Calculated properties

- BaH2Cu3V2O10 (C2/m, No. 12), O-site S (site 1 of 4), 1 out of 20: GAM (remark: not the ground state; doubtful: it includes the strain energy of another functional's geometry) energy of substitution 1.69 eV
- Zr5C3N2 (C2/m), Ti substituting for Zr (site 3 of 3), 1 in 15: hybrid DFT (HSE06) energy of substitution 0.55 eV
- MoAl5 (P6322, No. 182), Mo-site Sb, 1 out of 8: DFT (PBEsol) energy of substitution 3.85 eV
- stannite Ag2ZnSnS4, Sn-site Ti, 1 out of 4: SG4 (remark: doubtful: it includes the strain energy of another functional's geometry) energy of substitution -2.11 eV
- wurtzite-derived MgGeN2, Ge-site Ti, 1 out of 8: DFT (PBEsol) energy of substitution -2.46 eV
- In3Ga5Te4Se4 (Pm, No. 6), Se-site As (site 4 of 4), 1 out of 8: PET-OMAD-S+D3(BJ) (machine-learned potential) energy of substitution 1.01 eV
- CdIn2SnO6 (R3, No. 146), In-site Si (site 1 of 2), 1 out of 6: PET-MAD-S 1.6 (machine-learned potential) energy of substitution -1.17 eV
- Ti5Ta3N4 (P4mm, No. 99), Ti-site W (site 1 of 5), 1 out of 20: hybrid DFT (HSE06) energy of substitution 0.40 eV
- SrMgSc2Au4 (R-3m), W substituting for Sc, 1 in 8: DFT (PBEsol) energy of substitution 3.66 eV
- Sr5CaO6 (C2/m, No. 12), O-site P (site 2 of 2), 1 out of 24: r²SCAN+D3(BJ) energy of substitution 6.67 eV
- Sr2Pt3Al4Ge (P-4m2, No. 115), Ge-site Pb, 1 out of 4: PET-OMat-S (machine-learned potential) energy of substitution 0.91 eV
- V4SiSb2 (C2/c, No. 15), Si-site Ge, 1 out of 4: DFT (PBEsol) energy of substitution 1.02 eV